DFT results

formula; symmetry; theory; remark; energy of mixing from Pb4S2SeTe and Mg4S2SeTe in the P4mm structure [meV/atom]
tetragonal Mg5Pb3S4Se2Te2; I4mm; HSE; doubtful: it includes the strain energy of another functional's geometry; 129.2
MgPb3S2SeTe; I4mm; GGA-PBEsol; doubtful: the cell and its end members may not have kept one structure; 38.84